Computed values

- rhombohedral lanthanum aluminium oxide (R-3c, #167), Ge replacing La, chemical potentials referenced to the elemental phases: r2SCAN with HSE06 band edges (remark: not checked against measurements) formation energy with Fermi level in mid gap 7.81 eV, most stable charge with Fermi level in mid gap -1 e
- zinc-blende ZnS (F-43m, #216), interstitial Ar atom, chemical potentials referenced to the elemental phases: r2SCAN with HSE06 band edges (remark: a lower state may be missing; not checked against measurements) formation energy with Fermi level in mid gap 4.86 eV, most stable charge with Fermi level in mid gap 0.00 e